HSE06 on r2SCAN+rVV10 geometries run on unsupported ZnO(110) film (NaCl structure, Fm-3m, 7 cation layers), bare (remark: not checked against measurements; it may have no barrier to the lower form; only metastable; the k-mesh can miss a band edge) finished: two-surface average ionization energy (IE) = 5.75 eV, mean of the top- and bottom-surface EAs = 4.29 eV, calculated energy band gap (counting any surface states) = 1.47 eV
transition-state theory on ωB97M-V//r2SCAN+rVV10 run on a-SiO2 (4.1 OH/nm²), reaction [C2H2N3]* + HfCl4 → Cl* + [C2H2N3]HfCl3 at a full inhibitor layer of 1,2,4-triazole (bound by triazole + OH* → C2H2N3* + H2O; 3.4 per nm²), 1.45 nm² cell, gas at 10 Pa (remark: not checked against measurements; an unconfirmed saddle; one patch of a glass that a learned potential made; the slab has a lower form; with estimated vibrations) finished: log10 of the net rate per site in s⁻¹ at 150 °C, for this reaction in the absence of competing ones = -10.3, log10 of the net rate per site in s⁻¹ at 250 °C, for this reaction in the absence of competing ones = -5.9, log10 of the net rate per site in s⁻¹ at 350 °C, for this reaction in the absence of competing ones = -3.0
one-shot HSE06 on r2SCAN+rVV10 orbitals and geometries run on slab model of the orthorhombic Pca21 HfO2 (111) surface (free-standing, 6 cation layers), polar axis c, 1×2 cell, with 2 × (OH⁻ added on the positive face and H⁺ added on the negative face) per 90 Å² cell (remark: not checked against measurements; sensitive to the arrangement of H) finished: IP − IP_bare (each from the bulk valence band edge and averaged over both faces) = -0.73 eV
r2SCAN-D4//ωB97X-D3(BJ) run on product complex of the gas-phase protolysis Rh(cod)Cp + N2H4 → Rh(NH2NH)(cod) + CpH, singlet; cod: 1,5-cyclooctadiene (remark: not checked against measurements) finished: ΔH(298 K) relative to separated reactants = 55.6 kJ/mol
transition-state theory on optB88-vdW//r2SCAN+rVV10 run on pristine C54-TiSi2(001), reaction [C4H9S]* + Ru(tmm)(CO)3 → [C4H9S]Ru(tmm)(CO)2* + CO (Ru(tmm)(CO)3 = tricarbonyl(trimethylenemethane)ruthenium) at a full inhibitor layer of butanethiol (bound by BuSH → C4H9S* + H*; 5.1 per nm²), 1.57 nm² cell, gas at 10 Pa (remark: not checked against measurements; a structure isn't fully relaxed; from a constrained structure, not a true saddle; the final products' energy is unknown; the slab has a lower form; with estimated vibrations) finished: log10 of the net rate per site in s⁻¹ at 150 °C, for this reaction in the absence of competing ones = -49.8, log10 of the net rate per site in s⁻¹ at 250 °C, for this reaction in the absence of competing ones = -40.7, log10 of the net rate per site in s⁻¹ at 350 °C, for this reaction in the absence of competing ones = -34.5
DFT-HSE06 run on rutile SnO2 (P42/mnm), Ru(i) (remark: this charge state isn't settled) finished: distance between Ru and its nearest neighbor O in the +4 charge state = 1.94 angstrom, distance between Ru and its nearest neighbor O in the +3 charge state = 2.00 angstrom, distance between Ru and its nearest neighbor O in the +2 charge state = 2.03 angstrom
DFT-HSE06 run on N on O's site in amorphous In-Ga-Zn oxide (In:Ga:Zn = 1:2:1), at an O site originally bonded to Ga at 1.84 Å, Ga at 1.93 Å, In at 2.10 Å, Zn at 2.30 Å, Fermi level at the conduction band minimum, against ½N2 and ½O2 (remark: a learned potential made the glass; not checked against measurements, and a related check on crystals missed; one site in one model) finished: energy of formation for charge state +1 = 5.15 eV, energy of formation for charge state -1 = 3.03 eV
RPBE//r2SCAN+rVV10 run on H-precovered 4H-SiC(0001) surface with bilayer steps, bare only where the reaction needs open sites, reaction SiH2Cl* + H* → SiH2* + HCl(g) (elimination from an adsorbed fragment; the group's Cl leaves with the other site's H) at an atom of a step's edge and the lower terrace's nearest (C-SiH2Cl and Si-H), 2.62 nm² cell (remark: not checked against measurements; the reference surface relaxed to a lower form) finished: activation energy = 2.34 eV, activation energy of the reverse reaction starting from the adsorbed products = 1.28 eV
r2SCAN+rVV10//rev-vdW-DF2 run on SiCl3OC(CH3)(CHC(CH3)(O)) adsorbed at the PtSi(011) facet terminated by silicon atoms (cell edges ordered b < a < c) (remark: the same calculation in rev-vdW-DF2 missed its lab check; a lower, chelated state may have been missed) finished: adsorption energy ΔE_ads (exothermic negative) = -2.96 eV, formation energy with respect to gaseous CH4, H2O, SiH4, HCl and H2 = 0.07 eV
B3LYP-D4/C-PCM run on the third transition state in the aqueous cleavage of the Si-Si bond of Si(OH)-Si at a corner of a ten-atom cage cut from silicon and capped with H, as on a (111) face (a cluster model of silicon) by water, 3 further explicit waters, in pure water, associative path; at this point: 2 H transfers finished: Si–Si_LG distance (LG: leaving group) = 4.137 angstrom, magnitude of the imaginary wavenumber = 889 cm-1
r2SCAN+rVV10//rev-vdW-DF2 run on elementary step AlH(CH3)Cl* → AlH(CH3)* + Cl* at the Al/Ni-terminated (110) surface of NiAl (remark: the same calculation in rev-vdW-DF2 missed its lab check) finished: barrier height from the adsorbed reactant to the transition state = 0.50 eV, ETS − E(gas-phase reactant) = -1.76 eV
rev-vdW-DF2//r2SCAN+rVV10 run on Cu (111), bare, reaction RuCpEt(CO)2 → C9H9O2Ru* + H* (by C-H scission; RuCpEt(CO)2 = dicarbonyl(cyclopentadienyl)(ethyl)ruthenium), 0.88 nm² cell (remark: r2SCAN+rVV10 missed its lab check on barriers; a lower path may exist) finished: activation barrier relative to the adsorbed state = 1.48 eV, apparent barrier (transition state vs. separated reactants) = 0.85 eV
RPBE//rev-vdW-DF2 run on NH2* → NH* + H* on the Mo/Si-terminated (110) surface of tetragonal MoSi2 (remark: not checked against measurements) finished: reaction energy for separately adsorbed reactants and products = -0.12 eV
scalar-relativistic r2SCAN run on an isolated pair of neutral Cu and Ga atoms, lowest electronic state found, spin-unrestricted finished: excess of α over β electrons at an interatomic distance of 1.3 Å = 2, excess of α over β electrons at an interatomic distance of 1.4 Å = 0.00, excess of α over β electrons at an interatomic distance of 1.5 Å = 0.00, excess of α over β electrons at an interatomic distance of 1.6 Å = 0.00, excess of α over β electrons at an interatomic distance of 1.8 Å = 0.00, excess of α over β electrons at an interatomic distance of 2 Å = 0.00
rev-vdW-DF2 run on SiCl/Rh(111), 1.01 nm² cell finished: work function of the adsorbate-covered surface at 7.9 per nm² = 4.98 eV, average QTAIM (Bader) charge per adsorbate at 7.9 nm⁻² = 0.81 e, work function of the adsorbate-covered surface at 8.9 per nm² = 4.93 eV, average QTAIM (Bader) charge per adsorbate at 8.9 nm⁻² = 0.81 e, work function of the adsorbate-covered surface at 9.9 per nm² = 4.73 eV, average QTAIM (Bader) charge per adsorbate at 9.9 nm⁻² = 0.80 e
r2SCAN+rVV10 run on β-Si3N4(0001) with 6.0 NH2/nm² and 6.0 NH/nm², band of the wag of NH2 bonded to two Si (one mode per cell) at the reacting site after the step N-H* + MoF6 → N-MoF5* + HF, 1.5 nm² cell (remark: such values missed their lab check in r2SCAN+rVV10; the product may have lower forms) finished: harm. freq. = 1260 cm-1, harmonic wavenumber after deuteration (H → D) = 973 cm-1